Computed values

SiHTe in C2/m by r2SCAN+rVV10 -> energy spacing of the two uppermost valence bands 0.48 eV
monoclinic PtRh2Ba8 in C2/m by r2SCAN+rVV10 -> second-order elastic constant C44 5.4 GPa, second-order elastic constant C55 2.2 GPa, second-order elastic constant C66 8.8 GPa, second-order elastic constant C15 -1.8 GPa, second-order elastic constant C25 0.4 GPa, second-order elastic constant C35 -1.5 GPa